Y3CuAl3Si2 (yttrium copper aluminum silicide) [P-62m], (10-10) surface, 17.8 Å slab; DFT (LDA) (remark: doubtful: it includes the strain energy of another functional's geometry); surface energy 1.44 J m⁻²
La2Ir3CuAl4 [C222], Ga substituting for Al (site 2 of 3), 1 in 12; DFT-r2SCAN; substitution energy E_sub 0.31 eV
TaMoSi (tantalum molybdenum silicide) [Pnma], (001) surface, 8.0 Å slab; vdW-DF2; surface energy 1.87 J m⁻²
CsAuClF2 [C2/m], (010) surface, 9.8 Å film; DFT-r2SCAN; electron affinity (EA) 5.04 eV
Hf2TiVTa4Ge4 [Amm2]; DFT-HSE06; DOS near EF (about ±0.4 eV) 0.305 states/eV per atom; highest Γ-point phonon frequency of the simulation cell 278.3 cm^-1
FePtNi2 [Pm]; DFT-r2SCAN; length of lattice vector a 5.173 Å; b-axis length 3.649 Å; cell length c 8.207 Å; ρ_calc 12.48 g/cm3; average nearest-neighbor distance 2.558 Å; ∠(a, c) of the conventional cell 108.3 deg
intermetallic Ba4ZnAl [P4/mmm], neutral vacant Zn site (VZn), 24-atom supercell, referenced to the pure elements; MACE-MPA-0 (machine-learned potential); defect formation enthalpy ΔHf 0.72 eV
Pt2Si [I4/mmm]; r2SCAN+SOC; DOS near EF (about ±0.4 eV) 0.274 states/eV per atom